{"formula": "IrNi2Ge", "sg": "P4/mmm", "xc": "r²SCAN", "D(EF) [per eV per atom]": 0.42}
{"formula": "AlMoHf", "sg": "Amm2", "xc": "r²SCAN", "D(EF) [per eV per atom]": 0.77}
{"formula": "NiSc3Ge3", "sg": "C2/m", "xc": "r²SCAN", "D(EF) [per eV per atom]": 0.44}
{"formula": "Ba2BiCu4O8", "sg": "Cmmm", "xc": "r²SCAN+U", "D(EF) [per eV per atom]": 0.16}
{"formula": "Cu6BaGe2", "sg": "P4/mmm", "xc": "r²SCAN", "D(EF) [per eV per atom]": 0.38}
{"formula": "La4RuZn2", "sg": "C2/m", "xc": "r²SCAN", "D(EF) [per eV per atom]": 1.03}
{"formula": "AlRhNi8La2", "sg": "Cmmm", "xc": "r²SCAN", "D(EF) [per eV per atom]": 0.70}
{"formula": "Cu4PdMg", "sg": "F-43m", "xc": "r²SCAN", "D(EF) [per eV per atom]": 0.33}